HISS run on interstitial hydrogen near the interface between SiO2 and Si(110), 0.1 Å on the Si side of interface 2, coordinated by 2 Si at charge +1 and by 1 Si at charge -1 (remark: one site in one model; a metastable level in HSE06; its depth differs with its charge; the same calculation in HSE06 missed its lab check) finished: Fermi energy relative to the Si VBM at which charge states +1 and 0 are equally stable = 1.17 eV
TASK run on a Si dangling bond (backed by three Si) near the interface of HfO2/SiO2 on Si(001), 0.7 Å into the Si from interface 4, the lower (001) face of Si against SiO2 (remark: one site in one model; one charge is only metastable; the same calculation in HSE06 failed its lab check) finished: Fermi energy relative to the Si VBM at which charge states +1 and 0 are equally stable = -0.31 eV
hybrid DFT (HSE06) run on silicon vacancy (V_Si) in the vicinity of the Si(001)-Si3N4 interface, 3.8 Å deep in Si, measured from interface 1 (remark: one site in one model; a metastable level; includes a wider rearrangement of the stack; this method missed its lab check) finished: Fermi energy relative to the Si VBM at which charge states +2 and +1 are equally stable = 0.17 eV
DFT (r2SCAN) run on Si dangling bond (backed by two Si and one O) with P in place of the Si near the interface of Al2O3 on Si(001), in the silicon layer, 0.6 Å away from interface 2 with Al2O3, bottom (001) face (remark: one site in one model; the same calculation in HSE06 missed its lab check) finished: Fermi energy relative to the Si VBM at which charge states -1 and -2 are equally stable = 0.64 eV
HISS run on Si4O5N2 on Si(001), Si dangling bond (backed by three Si, a model of the Pb1 centre) with added SH near the interface, 1.1 Å into the Si from interface 2 (remark: one site in one model; one charge is only metastable; a lower structure may be missing; the same calculation in HSE06 missed its lab check) finished: Fermi energy relative to the Si VBM at which charge states +1 and 0 are equally stable = -0.18 eV
TASK run on near-interface O vacancy in HfO2/Si(001), lower Si(001)/a-HfO2 interface (interface 2), 5.2 Å into the a-HfO2, site bonded to 3 Hf (remark: one site in one model; one charge is only metastable; the defect moves or rebonds away from this site; a nearby site is lower; a lower structure may be missing; the same calculation in HSE06 missed its lab check) finished: Fermi energy relative to the Si VBM at which charge states +2 and +1 are equally stable = 2.06 eV